Simulation summary

Q: What does RPBE//r2SCAN+rVV10 give for the etch reaction LiF(s) + CH3COOH(g) → Li(CH3COO)(g) + HF(g) of solid LiF (Fm-3m) (remark: only r2SCAN+rVV10 has a lab check's verdict)?
A: The total reaction energy per atom removed is 2.03 eV.

Task: estimate the HSE result for a defect pair of a Sr substitutional on Hf and a C substitutional on O (Sr_Hf–C_O) in m-HfO2 (lowest-energy structure taken separately for each charge) (remark: the pair may not be bound; the supercell may bias an open shell's anisotropy; not checked against measurements).
Answer: lowest principal value of the defect elastic dipole, q = -3, Fermi energy at the valence-band maximum (expansion positive) 20.1 eV, intermediate principal value of the elastic dipole tensor (positive = expansive) for charge state -3, Fermi level at the VBM 28.7 eV and highest principal component of the elastic dipole tensor, P_max (charge state -3, Fermi level at the valence band maximum, positive for expansion of the host) 37.9 eV

Task: estimate the ωB97X-D3(BJ) result for the gas-phase silylation Ni(tmeda)Cl2 + SiH4 → Ni(tmeda)(SiH3)Cl + HCl (tmeda: tetramethylethylenediamine).
Answer: Δ‡S at 298 K and 1 bar (triplet path, vs. separated reactants) -147.7 J/(mol K) and change in zero-point energy on going from the free reactants to the triplet transition state -0.7 kJ/mol

Task: estimate the HSE06 on r2SCAN geometries result for an O atom (bonded to 1 In and 3 Zn; 3.32 Å from the defect) at an O vacancy (charge +2; the missing O was bonded to 2 In and 2 Zn; nearest metals Zn at 1.8 Å, In at 2.3 Å, In at 2.3 Å, Zn at 2.8 Å and Ga at 3.3 Å) in amorphous oxide with a metal composition of In:Ga:Zn = 1:1:2 (remark: such values missed their lab check; a learned potential made the glass).
Answer: electric quadrupole coupling constant C_Q of the O-17 nucleus 1.35 MHz

Q: What does RPBE ΔSCF on r2SCAN+rVV10 geometries give for a C atom (bonded to 2 H, N and C) of intact adsorbed HNEtMe on bare Rh(111) surface (adsorption density 1.01 nm⁻²) (remark: its lab check passed, but had no case like this)?
A: The C 1s core-level binding energy (CLBE, Fermi-level reference, aligned to one measured peak) is 285.68 eV.

Task: estimate the ωB97M-V/SMD//B3LYP-D4 with 12 explicit outer waters plus a DLPNO-CCSD(T) correction found without them result for the aqueous equilibrium [Hf(OH)6]²⁻ + C2H5NO2 ⇌ [Hf(C2H3NO2)(OH)4]²⁻ + 2 H2O (ligand, in any protonation state: acetohydroxamate) (remark: not checked against measurements, and ωB97M-V/SMD's mean absolute error on binding constants is 2.5 log units; a structure keeps a stray imaginary mode).
Answer: log K at 25 °C 8.0

Task: estimate the HISS result for a Zn substitutional on Zr (Zn_Zr) in m-ZrO2 (total magnetization (μB): 0 for q = 0, 1 for q = -1) (remark: one charge is never the lowest (negative U); this method missed its lab check).
Answer: (-1/0) level relative to the valence band maximum 2.28 eV and (-1/0) level's depth below the conduction band minimum 3.86 eV

Task: estimate the HSE06 on r2SCAN geometries result for an In atom (bonded to 5 O; 3.11 Å from the defect) at an O vacancy holding one H (charge +1; as H on metal; the missing O was bonded to 2 Ga and 1 Zn; nearest metals Ga at 1.7 Å, Zn at 2.1 Å, Ga at 2.8 Å, Zn at 2.9 Å and In at 3.4 Å) in amorphous oxide with a metal composition of In:Ga:Zn = 2:1:2 (remark: such values missed their lab check, which had only other elements; a learned potential made the glass; includes a lasting rearrangement of the glass).
Answer: QCC C_Q for In-115 -144 MHz

Task: estimate the r²SCAN result for an In atom (bonded to 5 O; to 6 O without the defect; 2.89 Å from the defect) at an O vacancy (charge 0; the missing O was bonded to 1 In and 2 Ga; nearest metals Ga at 1.5 Å, Ga at 1.8 Å, In at 2.9 Å, In at 2.9 Å and Zn at 3.2 Å) in amorphous In-Ga-Zn oxide (In:Ga:Zn = 1:2:1) (remark: not checked against measurements; a learned potential made the glass; with the core hole its sign may differ).
Answer: initial-state ΔBE(In 1s) vs. the In mean in the defect-free film -0.01 eV and initial-state contribution to the In 1s binding energy shift, referenced to the same atom with no defect present 0.23 eV

Q: What does LAK on r2SCAN geometries give for an O atom (bonded to 4 Zn; 3.18 Å from the defect) at an O vacancy (charge 0; the missing O was bonded to 1 Ga and 2 Zn; nearest metals Zn at 1.6 Å, Zn at 1.6 Å, Ga at 2.4 Å, Zn at 2.7 Å and Zn at 2.8 Å) in amorphous Ga-Zn oxide (Ga:Zn = 1:5) (remark: such values missed their lab check; a learned potential made the glass; the sign means little, as η is near 1)?
A: The electric quadrupole coupling constant C_Q of the O-17 nucleus is 2.35 MHz.

Q: What does LAK on r2SCAN geometries give for an In atom (bonded to 5 O; to 6 O without the defect; 2.32 Å from the defect) at an O vacancy holding two H (charge +2; as one H on metal and a hydroxyl; the missing O was bonded to 2 In and 1 Ga; nearest metals Ga at 1.8 Å, In at 2.0 Å, In at 2.3 Å, In at 3.2 Å and In at 3.5 Å) in amorphous oxide with a metal composition of In:Ga:Zn = 10:1:1 (remark: such values missed their lab check, which had only other elements; a learned potential made the glass)?
A: The QCC C_Q for In-115 is -259 MHz.

Task: estimate the LAK on r2SCAN geometries result for an O atom (bonded to 3 In; to 4 In without the defect; 3.27 Å from the defect) at an O vacancy (charge 0; the missing O was bonded to 2 In, 1 Ga and 1 Zn; nearest metals Ga at 1.4 Å, In at 2.0 Å, In at 2.2 Å, Zn at 2.6 Å and Ga at 3.2 Å) in amorphous oxide with a metal composition of In:Ga:Zn = 3:1:1 (remark: such values missed their lab check; a learned potential made the glass; it may ionize in a larger cell).
Answer: electric quadrupole coupling constant C_Q of the O-17 nucleus 3.81 MHz